formula & symmetry & functional & highest zero-field quadrupole resonance frequency of scandium-45 [MHz] \\
\hline
ScIrGe & Pnma & r²SCAN+rVV10 & 2.32 \\
ScCu$_2$Si$_2$ & I4/mmm & r²SCAN+rVV10 & 1.24 \\